1. interfacial Si replacing Ni in the CSL-matched NiAl(110)/AlN(0001̄) interface with N-terminated wurtzite AlN, area per solute 0.93 nm², supercell with 8:11 surface cells, rotation angle 12.4°, in-plane strains in AlN of 3.7% and -2.7%: r2SCAN (remark: not checked against measurements; an idealized interface, with no sites tried inside the AlN; the conductor would break within itself first) surface segregation energy of a substitutional solute from bulk NiAl onto the NiAl fracture surface (< 0 when bound) -2.89 eV